Relaxed structures from a DFT study of Ar at the coincidence interface of Cu(111) with Ru(0001)

They can include metastable forms and reference structures, such as a clean host or a free molecule. Learned potentials proposed many of the starting structures, and made any amorphous part.

A slab (ArCu91Ru48), relaxed in r2SCAN with the first 25 atoms held:
140
Lattice="8.8487 2.1895 0 -6.3205 6.5684 0 0 0 34.05" pbc="T T F"
Ru 1.866 1.82 12.896
Ru -0.639 2.51 12.896
Ru 6.286 2.876 12.884
Ru 3.737 3.631 12.874
Ru 1.248 4.398 12.884
Ru -1.245 5.075 12.879
Ru 5.706 5.415 12.874
Ru -3.764 5.81 12.884
Ru 3.176 6.228 12.874
Ru -6.305 6.564 12.896
Ru 0.625 6.947 12.879
Ru -1.93 7.631 12.879
Cu 0.414 1.442 15.114
Cu 5.542 1.466 15.132
Cu 0.399 5.747 15.132
Cu -2.17 5.871 15.132
Cu 3.009 1.429 15.15
Cu 1.751 3.516 15.176
Cu -0.872 3.696 15.15
Cu 6.798 3.752 15.176
Cu -4.779 5.815 15.176
Cu 1.633 7.959 15.15
Cu 4.342 3.646 15.269
Cu -3.458 3.742 15.269
Cu 2.887 5.697 15.269
Ru 3.356 2.174 6.508
Ru 0.827 2.9 6.508
Ru 7.784 3.263 6.508
Ru -1.699 3.627 6.508
Ru 5.254 3.995 6.511
Ru 2.727 4.726 6.511
Ru 0.198 5.454 6.505
Ru -2.33 6.186 6.505
Ru 4.624 6.55 6.511
Ru -4.857 6.917 6.508
Ru 2.098 7.28 6.508
Ru -0.433 8.009 6.505
Ru 1.884 1.807 8.613
Ru -0.643 2.535 8.613
Ru 6.309 2.902 8.607
Ru 3.78 3.632 8.605
Ru 1.255 4.361 8.606
Ru -1.275 5.088 8.6
Ru 5.677 5.453 8.605
Ru -3.803 5.819 8.607
Ru 3.152 6.186 8.604
Ru 0.624 6.916 8.599
Ru -1.909 7.646 8.6
Ru 2.519 8.74 8.613
Ru 3.361 2.171 10.775
Ru 0.833 2.907 10.78
Ru 7.784 3.262 10.781
Ru -1.691 3.63 10.775
Ru 5.254 3.99 10.788
Ru 2.728 4.734 10.787
Ru 0.201 5.462 10.753
Ru -2.319 6.185 10.753
Ru 4.636 6.55 10.787
Ru -4.848 6.915 10.78
Ru 2.1 7.283 10.775
Ru -0.433 8.005 10.754
Cu 1.682 0.73 17.213
Cu 0.393 2.89 17.213
Cu 8.016 2.883 17.213
Cu -0.877 5.096 17.229
Cu 0.42 7.249 17.229
Cu -2.093 7.296 17.229
Cu -2.121 2.917 17.258
Cu 2.962 2.894 17.258
Cu 5.521 2.888 17.27
Cu 1.644 5.048 17.27
Cu -3.395 5.136 17.271
Cu 4.206 5.087 17.314
Cu 2.93 7.261 17.258
Cu -0.854 2.155 19.299
Cu 1.67 2.171 19.299
Cu 4.214 2.169 19.315
Cu 6.75 2.151 19.31
Cu 0.392 4.345 19.309
Cu 5.475 4.349 19.333
Cu -2.124 4.359 19.316
Cu 2.933 4.35 19.332
Cu -5.899 6.545 19.299
Cu -0.852 6.543 19.304
Cu 1.676 6.533 19.315
Cu -3.377 6.565 19.31
Cu 4.205 6.551 19.333
Cu 0.409 1.428 21.369
Cu 2.936 1.435 21.375
Cu 5.468 1.428 21.375
Cu -3.383 3.618 21.387
Cu -0.86 3.613 21.375
Cu 1.667 3.617 21.378
Cu 4.201 3.618 21.387
Cu 6.733 3.612 21.379
Cu -4.644 5.813 21.379
Cu -2.12 5.811 21.375
Cu 0.407 5.805 21.375
Cu 2.937 5.807 21.387
Cu 1.679 7.994 21.375
Cu 1.67 0.7 23.44
Cu -2.122 2.885 23.444
Cu 0.404 2.886 23.439
Cu 2.933 2.888 23.444
Cu 5.463 2.886 23.443
Cu 7.992 2.886 23.44
Cu -3.386 5.078 23.443
Cu -0.859 5.075 23.439
Cu 1.669 5.076 23.443
Cu 4.198 5.077 23.448
Cu -2.122 7.267 23.439
Cu 0.407 7.265 23.439
Cu 2.936 7.267 23.444
Cu -0.86 2.149 25.499
Cu 1.667 2.15 25.499
Cu 4.195 2.15 25.5
Cu 6.725 2.149 25.498
Cu -2.125 4.339 25.499
Cu 0.402 4.338 25.498
Cu 2.93 4.339 25.502
Cu 5.46 4.338 25.502
Cu -5.917 6.529 25.499
Cu -3.389 6.529 25.498
Cu -0.861 6.528 25.496
Cu 1.668 6.529 25.499
Cu 4.196 6.529 25.502
Cu 0.403 1.417 27.542
Cu 2.931 1.417 27.54
Cu 5.461 1.416 27.539
Cu -3.388 3.607 27.543
Cu -0.861 3.606 27.541
Cu 1.667 3.606 27.542
Cu 4.195 3.607 27.542
Cu 6.725 3.606 27.541
Cu -4.653 5.796 27.542
Cu -2.124 5.796 27.54
Cu 0.403 5.795 27.54
Cu 2.931 5.796 27.543
Cu 1.668 7.985 27.541
Ar 4.673 2.659 31.17

A slab (ArCu90Ru48), relaxed in r2SCAN with the first 25 atoms held:
139
Lattice="8.8487 2.1895 0 -6.3205 6.5684 0 0 0 34.05" pbc="T T F"
Ru 1.866 1.82 12.896
Ru -0.639 2.51 12.896
Ru 6.286 2.876 12.884
Ru 3.737 3.631 12.874
Ru 1.248 4.398 12.884
Ru -1.245 5.075 12.879
Ru 5.706 5.415 12.874
Ru -3.764 5.81 12.884
Ru 3.176 6.228 12.874
Ru -6.305 6.564 12.896
Ru 0.625 6.947 12.879
Ru -1.93 7.631 12.879
Cu 0.414 1.442 15.114
Cu 5.542 1.466 15.132
Cu 0.399 5.747 15.132
Cu -2.17 5.871 15.132
Cu 3.009 1.429 15.15
Cu 1.751 3.516 15.176
Cu -0.872 3.696 15.15
Cu 6.798 3.752 15.176
Cu -4.779 5.815 15.176
Cu 1.633 7.959 15.15
Cu 4.342 3.646 15.269
Cu -3.458 3.742 15.269
Cu 2.887 5.697 15.269
Ru 3.356 2.174 6.508
Ru 0.827 2.9 6.508
Ru 7.784 3.263 6.508
Ru -1.699 3.627 6.508
Ru 5.254 3.995 6.511
Ru 2.726 4.726 6.511
Ru 0.198 5.454 6.504
Ru -2.33 6.186 6.505
Ru 4.624 6.55 6.511
Ru -4.857 6.917 6.508
Ru 2.098 7.28 6.508
Ru -0.433 8.009 6.505
Ru 1.885 1.807 8.612
Ru -0.643 2.535 8.613
Ru 6.309 2.902 8.607
Ru 3.78 3.632 8.605
Ru 1.255 4.361 8.606
Ru -1.275 5.088 8.6
Ru 5.677 5.453 8.605
Ru -3.803 5.819 8.607
Ru 3.152 6.186 8.604
Ru 0.624 6.916 8.599
Ru -1.909 7.646 8.6
Ru 2.519 8.74 8.612
Ru 3.361 2.171 10.775
Ru 0.832 2.907 10.78
Ru 7.784 3.262 10.781
Ru -1.692 3.63 10.775
Ru 5.254 3.99 10.788
Ru 2.728 4.734 10.787
Ru 0.201 5.462 10.753
Ru -2.319 6.185 10.753
Ru 4.636 6.55 10.787
Ru -4.848 6.915 10.78
Ru 2.099 7.283 10.776
Ru -0.433 8.005 10.753
Cu 1.682 0.729 17.215
Cu 0.393 2.889 17.214
Cu 8.015 2.883 17.213
Cu -0.877 5.096 17.229
Cu 0.42 7.25 17.23
Cu -2.094 7.296 17.229
Cu -2.121 2.917 17.259
Cu 2.962 2.894 17.257
Cu 5.521 2.888 17.27
Cu 1.644 5.048 17.27
Cu -3.395 5.136 17.271
Cu 4.207 5.087 17.314
Cu 2.929 7.26 17.258
Cu -0.854 2.155 19.301
Cu 1.67 2.169 19.299
Cu 4.213 2.168 19.315
Cu 6.749 2.151 19.311
Cu 0.392 4.345 19.308
Cu 2.932 4.349 19.331
Cu 5.475 4.349 19.333
Cu -2.124 4.359 19.317
Cu -5.901 6.543 19.3
Cu -0.854 6.542 19.305
Cu 1.674 6.532 19.315
Cu 4.204 6.549 19.332
Cu -3.378 6.562 19.311
Cu 0.41 1.427 21.37
Cu 2.937 1.433 21.375
Cu 5.465 1.429 21.376
Cu -3.382 3.621 21.387
Cu -0.86 3.615 21.376
Cu 1.666 3.616 21.376
Cu 4.201 3.619 21.383
Cu 6.733 3.615 21.38
Cu -4.644 5.811 21.381
Cu -2.121 5.811 21.383
Cu 0.403 5.805 21.375
Cu 2.935 5.808 21.384
Cu 1.677 7.994 21.376
Cu 1.676 0.693 23.438
Cu -2.122 2.892 23.443
Cu 0.406 2.884 23.438
Cu 2.934 2.885 23.437
Cu 5.461 2.887 23.441
Cu 7.992 2.885 23.438
Cu -0.862 5.075 23.45
Cu 1.665 5.073 23.436
Cu 4.197 5.079 23.442
Cu -2.123 7.263 23.45
Cu 0.399 7.261 23.437
Cu 2.933 7.263 23.442
Cu -3.384 5.078 23.454
Cu -0.866 2.148 25.489
Cu 1.667 2.144 25.485
Cu 4.196 2.14 25.497
Cu 6.726 2.144 25.488
Cu 0.394 4.34 25.497
Cu 2.93 4.337 25.487
Cu 5.462 4.34 25.488
Cu -2.125 4.361 25.537
Cu -5.915 6.531 25.489
Cu -3.369 6.516 25.535
Cu -0.881 6.516 25.532
Cu 1.663 6.528 25.485
Cu 4.202 6.532 25.5
Cu 0.406 1.409 27.538
Cu 2.918 1.441 27.508
Cu 5.471 1.439 27.509
Cu -3.405 3.584 27.51
Cu -0.847 3.583 27.51
Cu 1.663 3.612 27.537
Cu 4.191 3.601 27.538
Cu 6.727 3.613 27.538
Cu -4.679 5.795 27.51
Cu 0.428 5.794 27.506
Cu 2.936 5.795 27.537
Cu 1.658 7.985 27.537
Ar -2.101 5.697 30.569

A slab (ArCu91Ru48), relaxed in r2SCAN with the first 25 atoms held:
140
Lattice="8.8487 2.1895 0 -6.3205 6.5684 0 0 0 34.05" pbc="T T F"
Ru 1.866 1.82 12.896
Ru -0.639 2.51 12.896
Ru 6.286 2.876 12.884
Ru 3.737 3.631 12.874
Ru 1.248 4.398 12.884
Ru -1.245 5.075 12.879
Ru 5.706 5.415 12.874
Ru -3.764 5.81 12.884
Ru 3.176 6.228 12.874
Ru -6.305 6.564 12.896
Ru 0.625 6.947 12.879
Ru -1.93 7.631 12.879
Cu 0.414 1.442 15.114
Cu 5.542 1.466 15.132
Cu 0.399 5.747 15.132
Cu -2.17 5.871 15.132
Cu 3.009 1.429 15.15
Cu 1.751 3.516 15.176
Cu -0.872 3.696 15.15
Cu 6.798 3.752 15.176
Cu -4.779 5.815 15.176
Cu 1.633 7.959 15.15
Cu 4.342 3.646 15.269
Cu -3.458 3.742 15.269
Cu 2.887 5.697 15.269
Ar -4.909 6.794 2.73
Ru 3.357 2.174 6.508
Ru 0.827 2.901 6.508
Ru 7.784 3.263 6.508
Ru -1.699 3.627 6.508
Ru 5.254 3.994 6.511
Ru 2.726 4.726 6.511
Ru 0.198 5.454 6.505
Ru -2.329 6.185 6.505
Ru 4.624 6.549 6.511
Ru -4.857 6.917 6.506
Ru 2.097 7.279 6.508
Ru -0.433 8.009 6.505
Ru 1.884 1.807 8.612
Ru -0.643 2.534 8.613
Ru 6.309 2.902 8.607
Ru 3.78 3.632 8.605
Ru 1.255 4.361 8.606
Ru -1.275 5.088 8.6
Ru 5.677 5.453 8.605
Ru -3.803 5.819 8.606
Ru 3.151 6.186 8.605
Ru 0.624 6.916 8.599
Ru -1.909 7.646 8.6
Ru 2.519 8.74 8.612
Ru 3.361 2.171 10.775
Ru 0.833 2.907 10.78
Ru 7.784 3.262 10.781
Ru -1.691 3.63 10.776
Ru 5.254 3.989 10.788
Ru 2.728 4.734 10.787
Ru 0.201 5.462 10.753
Ru -2.319 6.185 10.753
Ru 4.636 6.55 10.787
Ru -4.848 6.915 10.78
Ru 2.1 7.283 10.775
Ru -0.433 8.005 10.754
Cu 1.681 0.729 17.213
Cu 0.393 2.89 17.213
Cu 8.016 2.883 17.213
Cu -0.877 5.096 17.229
Cu 0.42 7.249 17.229
Cu -2.094 7.296 17.229
Cu -2.122 2.917 17.258
Cu 2.962 2.894 17.258
Cu 5.521 2.888 17.27
Cu 1.644 5.048 17.27
Cu -3.395 5.136 17.271
Cu 4.206 5.087 17.314
Cu 2.929 7.26 17.258
Cu -0.855 2.155 19.299
Cu 1.67 2.171 19.299
Cu 4.213 2.169 19.316
Cu 6.75 2.151 19.31
Cu 0.392 4.345 19.309
Cu 5.475 4.348 19.333
Cu -2.125 4.358 19.316
Cu 2.933 4.35 19.332
Cu -5.899 6.545 19.299
Cu -0.852 6.543 19.304
Cu 1.676 6.533 19.315
Cu -3.378 6.565 19.31
Cu 4.205 6.551 19.333
Cu 0.409 1.428 21.369
Cu 2.936 1.435 21.375
Cu 5.468 1.427 21.375
Cu -3.383 3.617 21.387
Cu -0.861 3.613 21.375
Cu 1.666 3.617 21.378
Cu 4.201 3.618 21.387
Cu 6.732 3.612 21.379
Cu -4.645 5.812 21.379
Cu -2.12 5.81 21.375
Cu 0.406 5.805 21.375
Cu 2.937 5.807 21.387
Cu 1.679 7.994 21.375
Cu 1.67 0.699 23.44
Cu -2.123 2.885 23.444
Cu 0.404 2.885 23.44
Cu 2.932 2.888 23.444
Cu 5.463 2.886 23.443
Cu 7.992 2.885 23.44
Cu -3.386 5.077 23.444
Cu -0.86 5.075 23.439
Cu 1.668 5.076 23.443
Cu 4.198 5.076 23.448
Cu -2.123 7.267 23.439
Cu 0.407 7.265 23.439
Cu 2.935 7.266 23.444
Cu -0.861 2.148 25.499
Cu 1.666 2.149 25.499
Cu 4.195 2.149 25.499
Cu 6.724 2.148 25.498
Cu -2.126 4.338 25.5
Cu 0.402 4.338 25.498
Cu 2.93 4.338 25.502
Cu 5.459 4.338 25.502
Cu -5.917 6.528 25.499
Cu -3.39 6.529 25.498
Cu -0.861 6.528 25.497
Cu 1.667 6.528 25.499
Cu 4.196 6.528 25.502
Cu 0.402 1.416 27.542
Cu 2.931 1.417 27.541
Cu 5.459 1.416 27.54
Cu -3.389 3.606 27.543
Cu -0.862 3.606 27.541
Cu 1.666 3.606 27.542
Cu 4.195 3.606 27.543
Cu 6.723 3.605 27.542
Cu -4.653 5.796 27.542
Cu -2.125 5.795 27.54
Cu 0.402 5.795 27.54
Cu 2.931 5.795 27.543
Cu 1.667 7.985 27.541

A slab (ArCu90Ru48), relaxed in r2SCAN with the first 25 atoms held:
139
Lattice="8.8487 2.1895 0 -6.3205 6.5684 0 0 0 34.05" pbc="T T F"
Ru 1.866 1.82 12.896
Ru -0.639 2.51 12.896
Ru 6.286 2.876 12.884
Ru 3.737 3.631 12.874
Ru 1.248 4.398 12.884
Ru -1.245 5.075 12.879
Ru 5.706 5.415 12.874
Ru -3.764 5.81 12.884
Ru 3.176 6.228 12.874
Ru -6.305 6.564 12.896
Ru 0.625 6.947 12.879
Ru -1.93 7.631 12.879
Cu 0.414 1.442 15.114
Cu 5.542 1.466 15.132
Cu 0.399 5.747 15.132
Cu -2.17 5.871 15.132
Cu 3.009 1.429 15.15
Cu 1.751 3.516 15.176
Cu -0.872 3.696 15.15
Cu 6.798 3.752 15.176
Cu -4.779 5.815 15.176
Cu 1.633 7.959 15.15
Cu 4.342 3.646 15.269
Cu -3.458 3.742 15.269
Cu 2.887 5.697 15.269
Ar -2.419 6.119 2.717
Ru 3.356 2.174 6.508
Ru 0.827 2.9 6.508
Ru 7.784 3.263 6.508
Ru -1.699 3.626 6.508
Ru 5.254 3.995 6.511
Ru 2.726 4.726 6.511
Ru 0.198 5.454 6.505
Ru -2.33 6.186 6.503
Ru 4.624 6.549 6.511
Ru -4.857 6.918 6.509
Ru 2.098 7.28 6.508
Ru -0.433 8.01 6.505
Ru 1.885 1.807 8.613
Ru -0.643 2.535 8.613
Ru 6.309 2.902 8.607
Ru 3.78 3.632 8.605
Ru 1.254 4.361 8.606
Ru -1.275 5.088 8.599
Ru 5.677 5.453 8.606
Ru -3.803 5.819 8.606
Ru 3.152 6.186 8.604
Ru 0.624 6.916 8.599
Ru -1.909 7.646 8.599
Ru 2.519 8.74 8.612
Ru 3.361 2.171 10.775
Ru 0.833 2.907 10.78
Ru 7.784 3.262 10.781
Ru -1.691 3.63 10.776
Ru 5.254 3.99 10.788
Ru 2.728 4.734 10.787
Ru 0.201 5.462 10.754
Ru -2.319 6.185 10.753
Ru 4.636 6.55 10.787
Ru -4.848 6.915 10.78
Ru 2.099 7.283 10.776
Ru -0.433 8.005 10.753
Cu 1.682 0.729 17.215
Cu 0.393 2.89 17.214
Cu 8.015 2.883 17.213
Cu -0.877 5.096 17.229
Cu 0.42 7.25 17.23
Cu -2.094 7.296 17.229
Cu -2.121 2.917 17.259
Cu 2.962 2.894 17.257
Cu 5.521 2.888 17.27
Cu 1.644 5.048 17.27
Cu -3.395 5.136 17.271
Cu 4.207 5.087 17.314
Cu 2.929 7.26 17.258
Cu -0.854 2.155 19.3
Cu 1.67 2.17 19.299
Cu 4.213 2.168 19.315
Cu 6.749 2.151 19.311
Cu 0.392 4.345 19.308
Cu 2.932 4.35 19.331
Cu 5.475 4.349 19.333
Cu -2.124 4.359 19.317
Cu -5.901 6.543 19.3
Cu -0.854 6.542 19.305
Cu 1.674 6.532 19.315
Cu 4.204 6.55 19.332
Cu -3.378 6.563 19.311
Cu 0.41 1.427 21.37
Cu 2.937 1.433 21.375
Cu 5.465 1.429 21.376
Cu -3.382 3.621 21.387
Cu -0.86 3.616 21.376
Cu 1.666 3.616 21.375
Cu 4.201 3.62 21.383
Cu 6.733 3.615 21.379
Cu -4.644 5.811 21.381
Cu -2.121 5.812 21.383
Cu 0.403 5.806 21.375
Cu 2.935 5.808 21.384
Cu 1.677 7.995 21.376
Cu 1.675 0.694 23.438
Cu -2.122 2.892 23.443
Cu 0.406 2.885 23.437
Cu 2.934 2.886 23.436
Cu 5.461 2.887 23.441
Cu 7.992 2.885 23.438
Cu -0.862 5.076 23.449
Cu 1.665 5.074 23.436
Cu 4.197 5.079 23.442
Cu -2.123 7.264 23.449
Cu 0.399 7.262 23.437
Cu 2.933 7.264 23.441
Cu -3.384 5.078 23.454
Cu -0.865 2.149 25.489
Cu 1.667 2.145 25.485
Cu 4.196 2.141 25.497
Cu 6.725 2.145 25.488
Cu 0.394 4.34 25.496
Cu 2.93 4.338 25.487
Cu 5.462 4.341 25.488
Cu -2.125 4.362 25.536
Cu -5.915 6.532 25.489
Cu -3.37 6.517 25.535
Cu -0.881 6.517 25.531
Cu 1.663 6.529 25.485
Cu 4.202 6.533 25.5
Cu 0.406 1.41 27.538
Cu 2.919 1.441 27.508
Cu 5.471 1.439 27.509
Cu -3.404 3.586 27.51
Cu -0.848 3.585 27.51
Cu 1.663 3.613 27.536
Cu 4.191 3.602 27.537
Cu 6.727 3.614 27.538
Cu -4.678 5.796 27.51
Cu 0.426 5.795 27.506
Cu 2.936 5.796 27.537
Cu 1.658 7.986 27.536
